Formula	Symmetry	System	Method	Remark	Defect formation energy [eV]
Zr6AuBi2 intermetallic	P31m, trigonal	neutral hydrogen interstitial (H_i), 27-atom simulation cell, with respect to the elemental phases	DFT (PBEsol)	-	-0.71
PbBAsO5	P3_1, trigonal	neutral boron self-interstitial (B_i), 24-atom simulation cell, with respect to the elemental phases	LAK	doubtful: it includes the strain energy of another functional's geometry	-0.74
Sc2NiIn	P4/mmm	neutral In vacancy, 32-atom cell, from the pure elements	SOGGA11	doubtful: it includes the strain energy of another functional's geometry	1.33
Hf2Zr2N3	P-1	neutral Zr vacancy, 28-atom cell, from the pure elements	PET-MAD-S 1.6 (machine-learned potential)	-	3.37
MoSi3C4	P1	neutral C vacancy (site 2 of 4), 32-atom cell, from the pure elements	r2SCAN+SOC	doubtful: it includes the strain energy of another functional's geometry	1.65
magnesium tantalum nitride (Mg5Ta3N8)	R-3m, rhombohedral	neutral magnesium vacancy (VMg) (site 2 of 3), 32-atom simulation cell, with respect to the elemental phases	DFT (PBEsol)	-	3.37
barium bismuth selenide (Ba8Bi5Se)	I-4, tetragonal	neutral bismuth vacancy (VBi) (site 2 of 2), 28-atom simulation cell, with respect to the elemental phases	optB88-vdW	doubtful: it includes the strain energy of another functional's geometry	1.81
GaAl7P3As5	Pm, monoclinic	neutral aluminum vacancy (VAl) (site 7 of 7), 32-atom simulation cell, with respect to the elemental phases	MACE-MPA-0+D3(BJ) (machine-learned potential)	-	3.67
rubidium potassium niobium oxide (Rb2KNbO4)	I-42m, tetragonal	neutral potassium vacancy (VK), 40-atom simulation cell, with respect to the elemental phases	HSE06 hybrid DFT	doubtful: it includes the strain energy of another functional's geometry	4.61
Y8PTe4Se3	R-3m, rhombohedral	neutral helium interstitial (He_i), 32-atom simulation cell, with respect to the elemental phases	optPBE-vdW	doubtful: it includes the strain energy of another functional's geometry	1.70
Ca2RhAl3 intermetallic	R-3m, rhombohedral	neutral antisite rhodium on the aluminum sublattice (RhAl), 24-atom simulation cell, with respect to the elemental phases	r2SCAN meta-GGA	-	-0.56
rubidium mercury thallium chloride (RbHgTlCl6)	P312, trigonal	neutral oxygen interstitial (O_i), 27-atom simulation cell, with respect to the elemental phases	r2SCAN meta-GGA	-	0.75
In6GaP5As2	Cm, monoclinic	neutral antisite gallium on the arsenic sublattice (GaAs) (site 2 of 2), 42-atom simulation cell, with respect to the elemental phases	PET-OMAD-S+D3(BJ) (machine-learned potential)	-	1.72
yttrium scandium aluminum nitride (YSc4AlN6)	Pm, monoclinic	neutral nitrogen vacancy (VN) (next to 1 Al and 5 Sc), 24-atom simulation cell, with respect to the elemental phases	HSE06 hybrid DFT	doubtful: it includes the strain energy of another functional's geometry	3.74
cesium indium fluoride (Cs2InF5)	P4/mmm, tetragonal	neutral fluorine vacancy (VF) (5-fold site), 32-atom simulation cell, with respect to the elemental phases	r2SCAN meta-GGA	-	5.23
Pt6AuIn intermetallic	P4/mmm, tetragonal	neutral carbon interstitial (C_i), 32-atom simulation cell, with respect to the elemental phases	PET-OMat-S (machine-learned potential)	-	1.09